DFT results

Crystal	System	Functional	Remark	Result
pair of neutral Ru and Lu atoms in vacuum	lowest electronic state found	scalar-relativistic r²SCAN	-	highest occupied molecular orbital energy at a separation of 1.4 Å -3.14 eV; highest occupied molecular orbital energy at a separation of 1.5 Å -3.35 eV; highest occupied molecular orbital energy at a separation of 1.6 Å -3.58 eV; highest occupied molecular orbital energy at a separation of 1.8 Å -3.82 eV; highest occupied molecular orbital energy at a separation of 2 Å -4.30 eV
gaseous MoOCl4	name: tetrachlorooxomolybdenum	binary-encounter-Bethe (BEB) theory on Hartree-Fock orbitals with an ωB97M-V threshold	not checked against measurements; Hartree-Fock's electronic state may differ from DFT's	total electron ionization cross section at 100 eV 15.9 Å²; total electron ionization cross section at 200 eV 12.7 Å²; total electron ionization cross section at 500 eV 7.52 Å²; total electron ionization cross section at 1000 eV 4.57 Å²
gas-phase dissociation Ge(vinyl)3⁻ → Ge(vinyl)2 + C2H3⁻	-	ωB97M-V//ωB97X-D3(BJ)	not checked against measurements	energy of dissociation at 0 K 3.18 eV
the gas-phase reaction ZrCl3(NHtBu) → ZrCl3 + NHtBu	-	a collision-limit estimate on PBE0-D3(BJ)	not checked against measurements	maximum possible log10 k∞ at 200 °C, k∞ in s⁻¹ -24.1; maximum possible log10 k∞ at 300 °C, k∞ in s⁻¹ -16.4; maximum possible log10 k∞ at 400 °C, k∞ in s⁻¹ -11.0
gaseous Si(NH2)(OMe)2	name: amidodimethoxosilicon	binary-encounter-Bethe (BEB) theory on Hartree-Fock orbitals with an ωB97M-V threshold	not checked against measurements	total electron ionization cross section at 50 eV 12.5 Å²; total electron ionization cross section at 70 eV 13.6 Å²; total electron ionization cross section at 100 eV 13.5 Å²; total electron ionization cross section at 200 eV 11.0 Å²; total electron ionization cross section at 500 eV 6.63 Å²; total electron ionization cross section at 1000 eV 4.05 Å²
Cu2O(100) with bridging OH at an areal density of 5.6/nm², standing in for copper's native oxide	reaction MoOCl4 → MoOCl3* + Cl*, 1.43 nm² cell	HSE06-D3(BJ)//r²SCAN+rVV10	r2SCAN+rVV10 missed its lab check on barriers; a spin crossing wasn't calculated; an electron probably moves on adsorption; its electronic state is in doubt	activation barrier relative to the adsorbed state 0.62 eV
gas-phase reaction HfEt(OMe)3 → Hf(OMe)3 + Et	-	ωB97M-V//PBE0-D3(BJ)	not checked against measurements	bond-breaking enthalpy at 298 K 300.8 kJ mol⁻¹; G(products) − G(reactants) at 298 K and 1 bar 238 kJ mol⁻¹; G(products) − G(reactants) at 500 K and 1 bar 193 kJ mol⁻¹; G(products) − G(reactants) at 700 K and 1 bar 148 kJ mol⁻¹
bare W(110)	reaction HfCp(NMe2)3 → Hf(C5H5)(NMe2)2* + NMe2* (HfCp(NMe2)3 = (cyclopentadienyl)tris(dimethylamido)hafnium) at a full inhibitor layer of trimethoxy(phenyl)silane (bound by SiPh(OMe)3 → SiC9H13O3* + ½ H2; 1.3 per nm²), 1.48 nm² cell, gas at 10 Pa	transition-state theory on r²SCAN+rVV10	not checked against measurements; from a constrained structure, not a true saddle; the final products' energy is unknown; with estimated vibrations	log10(r_net / s⁻¹) per site at 150 °C, competing reactions neglected -35.4; log10(r_net / s⁻¹) per site at 250 °C, competing reactions neglected -30.0; log10(r_net / s⁻¹) per site at 350 °C, competing reactions neglected -26.3